Simulation summary

clean (101) face of TiO₂ in the anatase structure, surface Ti atom (bonded to 5 O and H; 0.8 Å below the adsorbate-free surface's top heavy atom) beside intact adsorbed SiHMe3, adsorbed at an areal density of 0.86/nm² by r²SCAN on r²SCAN+rVV10 geometries => Bader charge on Ti in the ground state 2.26 e, Bader charge of Ti with the core hole (hole charge included) 2.06 e